Crystal; Case; Theory; Remark; C_Q (e²qQ/h) of ¹⁷O [MHz]
amorphous form of Ga₂O₃; "O atom (bonded to 3 Ga; 3.35 Å from the defect) at an O vacancy holding one H (charge +1; as H on metal; the missing O was bonded to 3 Ga; nearest metals Ga at 1.9 Å, Ga at 2.0 Å, Ga at 2.4 Å, Ga at 2.8 Å and Ga at 3.6 Å)"; LAK on r2SCAN geometries; "such values missed their lab check; a learned potential made the glass"; 5.48